Computed values

## wurtzite AlN(0001) film sandwiched between C-terminated TaC(111) electrodes under short-circuit conditions, 8 cation layers, mismatch taken up by straining the rock-salt TaC, abrupt interfaces, no domain walls
r2SCAN+rVV10 results
remark: the same calculation in HSE06 missed its lab check
n-type SBH (polarization away from the interface): 1.66 eV
Schottky barrier for electrons ΦBn (P toward the contact): 3.34 eV
hole barrier height for polarization directed away from the interface: 3.31 eV
EF − EV at the interface that the polarisation points towards: 1.63 eV

## TaN (space group P6̄m2), WC prototype, tensile loading in the [0001] direction at fixed hydrostatic pressure P = 8 GPa, other stresses relaxed, stress and strain referenced to equilibrium at P
DFT (PBEsol) results
remark: past the first instability in r2SCAN
true tensile stress at 32.5% strain: 128.4 GPa
true tensile stress at 35% strain: 126.9 GPa
true tensile stress at 37.5% strain: 123.8 GPa